| formula | space group | system | theory | remark | result |
|---|---|---|---|---|---|
| LaHI2 | P63/mmc | - | HSE12s | - | calculated smallest direct gap 3.976 eV |
| RbCsCd2As2 | P-3m1 | - | r2SCAN | - | density 4.858 g/cm³; mean distance to the nearest neighbour 3.039 Å; lattice constant a 4.568 Å; lattice constant c 11.22 Å; mean distance from the Cd site to its 3 nearest neighbours 2.637 Å |
| AgIn<sub>3</sub>As<sub>2</sub>Te<sub>2</sub> | P-4m2 | - | PET-OMAD-S (machine-learned potential) | without LO-TO splitting | highest zone-center phonon 206 cm-1 |
| TaSiC<sub>2</sub> | R3m | - | SevenNet-0 (machine-learned potential) | - | shear modulus (Hill average) 69.99 GPa; Young's modulus (Hill average) 187.7 GPa; elastic constant C11 311.1 GPa; elastic constant C12 135.1 GPa; elastic constant C13 147.7 GPa; elastic constant C33 282.7 GPa |
| Lu<sub>3</sub>Cu<sub>2</sub>AgO<sub>6</sub> | C2/m | - | PBEsol | - | transverse speed of sound in a polycrystal 2.120 km/s; elastic Debye temperature 290.8 K |
| CdInGaSe<sub>2</sub>Te<sub>2</sub> | C2 | - | r2SCAN | - | electron effective mass 0.16 m_e |
| BaSrSc2Se6 | Cm | - | HSE06 | - | calculated smallest direct gap 2.709 eV |
| YScIn<sub>2</sub>N<sub>4</sub> | C2/m | (001) biaxial strain, ε<sub>∥</sub> = +2.4%, ε<sub>⊥</sub> = 0 | PBEsol | without LO-TO splitting | highest zone-center phonon 550 cm-1 |
| W4Mo | P-1 | - | BEEF-vdW | - | volume 16.1 Å³/atom |
| RuCoNiAl<sub>3</sub> | P3m1 | - | PET-OMat-S (machine-learned potential) | - | bulk modulus 178 GPa |
| MoZrTa2Si2 | Fmm2 | - | PBEsol | - | density of states within about 0.2 eV of the Fermi level 0.629 states/eV per atom; shear modulus (Hill average) 109.7 GPa; Young's modulus (Hill average) 279.2 GPa; Drude plasma energy (mean over directions) 2.827 eV; resistivity times mean free path, ρλ (mean over directions) 20.82 10⁻¹⁶ Ω m²; Poisson's ratio (Hill average) 0.273 |
| strontia (SrO) | P4<sub>2</sub>/mnm | - | PBEsol | - | lowest optical phonon at the zone centre (negative if imaginary) 45.64 cm⁻¹ |
| VPd | Pmma | - | PBEsol | - | formation energy -0.20 eV/atom |
| MgCdTe<sub>2</sub> | P4/mmm | - | vdW-DF3-opt2 | - | volume 27.0 Å³/atom |
| CsRbAu<sub>2</sub>Br<sub>2</sub>F<sub>4</sub> | Cm | - | PBEsol | doubtful | hole mass (harmonic mean over directions) 3.069 m_e |
| Y2Ni2Ga | Immm | -0.75% biaxial strain in the (001) plane | PBEsol | - | lowest optical phonon at the zone centre (negative if imaginary) 127.6 cm⁻¹ |